First-principles data

wurtzite ZnO in P63mc, vacancy of O next to a vacancy of Zn, charge +2, spin 1, about Cs symmetry, nucleus: Zn with 4 O at 1.93 to 2.00 Å, 2.0 Å from the atom with the most spin, mean of 2 alike by r2SCAN on HSE06 geometries (remark: the isotropic part lacks core polarization) → a_iso(⁶⁷Zn) -10.1 MHz, ⁶⁷Zn anisotropic hyperfine constant b (A∥ = a + 2b) -1.08 MHz